Calculated properties

HSE06 on r²SCAN geometries gives an O atom (bonded to 3 In and 1 Ga at 2.12 to 2.29 Å) in amorphous In-Ga-Zn oxide (In:Ga:Zn = 4:2:3) (defect-free, quenched sample 3) (remark: such values missed their lab check; a learned potential made the glass) a ¹⁷O QCC (C_Q) of 2.27 MHz.